Calculated properties

r2SCAN+rVV10 with HSE06 band edges predicts that a film of tetragonal GeO2(110) on ScPdSb(110) has a valence offset (film less substrate) of -3.48 eV and a conduction offset (film less substrate) of -0.13 eV.